First-principles data

[Sb(C$_3$H$_2$O$_4$)(OH)$_2$(H$_2$O)]− in water (seesaw, singlet, ligand bound by 1 carboxyl O; ligand, in any protonation state: malonate) was studied in ωB97M-V/SMD//B3LYP-D4 with 12 explicit outer waters, where its total intrinsic atomic orbital charge on the outer waters equals -0.43 e.
paired Y_Hf and V_O at the 180° DW on (010) in o-HfO$_2$ (Pca2_1) (Pbca-type wall reversing the tetragonal pattern but keeping polar-layer registry, q = +1 complex involving a 3-coordinate O site, at (0, 0, 0) and (0.25, -0.25, -0.25) in the paraelectric parent cell, one per 53 Å² of wall) was studied in r2SCAN+rVV10 (remark: not checked against measurements; the defect partly reverses its neighbours; the defect changes its form as the wall passes; uncorrected for its images' field, which can attract the wall), where its size of its energy difference between the two domains equals 0.108 eV.
the reaction Rh(cod)(Cp)* → Rh(cyclo[CCHCHCHCH])(cod)* + H* on Rh(111) precovered with 10.2 H per nm² (1.57 nm² cell, cod: 1,5-cyclooctadiene) was studied in optB88-vdW//rev-vdW-DF2 (remark: the same calculation in rev-vdW-DF2 missed its lab check on clean surfaces' barriers; the barrier may be too high, as the path starts above the reactants' lowest state), where its activation barrier from the adsorbed reactant equals 0.37 eV and its energy of the transition state less that on the clean surface, both relative to the gas equals 0.09 eV.
An ordered monolayer of the alkyne C14H26 (R-C≡CH → RCC* + ½ H2, R = dodecyl) on bare Cu(100) (4.51 molecules per nm², 2 per cell) was studied in rev-vdW-DF2 (remark: this kind of calculation missed its lab check; such changes were mostly too negative), where its change in work function on coating equals -1.74 eV.
the gas-phase reaction CH3C(CH2)CH3 → CH3C(CH2)CH2 + H was studied in RPBE//PBE0-D3(BJ), where its reaction enthalpy at 298 K equals 343.0 kJ/mol.
Ti(CH$_3$)(NH$_3$)Cl$_3$(ads) → Ti(CH$_3$)Cl$_3$(ads) + NH$_3$(ads) on mixed-terminated (N/Ti) TiN(100) was studied in RPBE//rev-vdW-DF2 (remark: only an estimate, as no saddle converged), where its activation barrier from the adsorbed reactant equals 0.46 eV.
The (F$_{\mathrm{O}}$–N$_{\mathrm{O}}$) defect complex in monoclinic HfO$_2$ (charge 0, on the O site with 3 Hf at 2.04 to 2.14 Å and the O site with 4 Hf at 2.14 to 2.25 Å, atom: F with 3 Hf at 2.11 to 2.31 Å, 3 O at 2.53 to 2.71 Å and 1 N at 2.54 Å, part of the defect) was studied in r2SCAN ΔSCF (remark: such values missed their lab check, which had only other elements), where its core-level F 1s binding-energy shift (relative to F on O's site at charge +1) equals -0.45 eV, its initial-state part of the F 1s shift (relative to F on O's site at charge +1) equals -0.41 eV and its final-state (screening) part of the F 1s shift (relative to F on O's site at charge +1) equals -0.04 eV.
Within r2SCAN-D4/SMD//B3LYP-D4, the aqueous cleavage of the Ge-O bond of GeH(GeH3)2-OH (a cluster model of germanium) by HF2⁻ (3 further explicit waters, etchant at 1 mol/L, associative path) (remark: this method missed its lab check) is found to have a Gibbs energy of the reactant complex relative to the separated reactants (25 °C) of 14.8 kJ/mol, a Gibbs energy of the first transition state relative to the separated reactants (Ge-F forms and 2 H transfers, 25 °C) of 38.7 kJ/mol, a Gibbs energy of the first intermediate relative to the separated reactants (adduct, 25 °C) of 35.2 kJ/mol, a Gibbs energy of the second transition state relative to the separated reactants (2 H transfers, 25 °C) of 40.0 kJ/mol, a Gibbs energy of the second intermediate relative to the separated reactants (adduct, 25 °C) of 23.9 kJ/mol and a Gibbs energy of the product complex relative to the separated reactants (25 °C) of 12.1 kJ/mol.
An O atom (bonded to 2 In and 2 Zn; 3.43 Å from the defect) at interstitial H (charge +1; as a hydroxyl; nearest metals Zn at 2.5 Å, Zn at 2.6 Å, Zn at 2.6 Å, In at 2.7 Å and In at 3.2 Å) in amorphous InGaZnO4 of low density (5.24 g/cm³) was studied in HSE06 on r2SCAN geometries (remark: such values missed their lab check; a learned potential made the glass; includes a lasting rearrangement of the glass), where its quadrupole coupling C_Q of ¹⁷O equals 1.38 MHz.
Within r2SCAN ΔSCF, P on N's site next to interstitial N in wurtzite GaN (P63mc) (charge +1, atom: N with 1 P at 1.74 Å and 3 Ga at 1.97 to 2.05 Å, 1.7 Å from the defect) (remark: such values missed their lab check) is found to have a core-level N 1s binding-energy shift (relative to the perfect crystal) of 0.96 eV, an initial-state part of the N 1s shift (relative to the perfect crystal) of 1.05 eV and a final-state (screening) part of the N 1s shift (relative to the perfect crystal) of -0.09 eV.
An In atom (bonded to 6 O; 3.72 Å from the defect) at an O vacancy (charge 0; the missing O was bonded to 2 In, 1 Ga and 1 Zn; nearest metals In at 1.6 Å, In at 2.0 Å, Zn at 2.5 Å, Ga at 2.8 Å and Zn at 3.6 Å) in amorphous oxide with a metal composition of In:Ga:Zn = 5:1:3 was studied in LAK on r2SCAN geometries (remark: such values missed their lab check, which had only other elements; a learned potential made the glass), where its quadrupole coupling C_Q of ¹¹⁵In equals 187 MHz.
a regular C-C bond with added F near the interface of SiO2 on the polar faces of 4H-SiC (model 4) (1.1 Å into the 4H-SiC from interface 1, the Si face, (0001), of 4H-SiC against SiO2) was studied in HSE06 (remark: one site in one model; the defect moves or rebonds away from this site; the passivant doesn't stay bonded at the defect; not checked against measurements), where its binding energy (positive if bound) relative to interstitial F 7.2 Å into the 4H-SiC (Fermi level at the VBM of 4H-SiC) equals 3.07 eV.
Within scalar-relativistic PBE0, an isolated pair of neutral Nb and Hg atoms (lowest electronic state found, spin-unrestricted) (remark: unlike r2SCAN's) is found to have a net number of unpaired spins (0.4 Å apart) of 3.
Within ωB97M-V//r2SCAN+rVV10 with a CCSD(T) cluster correction, the etch step (*O)3SiF + HF(g) + H2O(g) → (*O)2SiF2 + *OH + H2O(g) (HF breaking the Si-O back bond, with H2O as the proton's relay) on amorphous SiO$_2$ (4.1 OH/nm²) (1.45 nm² cell, Si site starting with one 1.59 Å bond to F and 1.60, 1.62 and 1.63 Å bonds to O) (remark: not checked against measurements; one patch of a glass that a learned potential made; one site of one small amorphous model; the reference surface relaxed to a lower form; the surface is metastable, as it has a lower form) is found to have a co-adsorption energy of both molecules before reaction (negative if bound) of -1.18 eV, a reaction energy (from the separated reactants to the separated products) of -1.03 eV and a reaction energy (from the separated reactants to the adsorbed products, before desorption) of -1.60 eV.
An O atom (neighbours Ga at 1.81 Å (which has 3 O), Ga at 1.90 Å (4 O), Zn at 2.09 Å (4 O); 2.7 Å from the defect) at an O vacancy (charge +2; the missing O was bonded to 2 Ga and 1 Zn; nearest metals Ga at 2.3 Å, Zn at 2.7 Å, Ga at 3.2 Å, Ga at 3.4 Å and Zn at 3.5 Å) in amorphous oxide with a metal composition of In:Ga:Zn = 1:3:2 was studied in HSE06 on r2SCAN geometries (remark: such values missed their lab check; a learned potential made the glass), where its quadrupole coupling C_Q of ¹⁷O equals 4.54 MHz and its field-gradient asymmetry η equals 0.62.
the reaction CHCHCCH* → C2H2* + CHC* on Si-terminated IrSi(011) (axes b < a < c) was studied in r2SCAN+rVV10//rev-vdW-DF2 (remark: the same calculation in rev-vdW-DF2 missed its lab check), where its activation barrier from the adsorbed reactant equals 2.32 eV.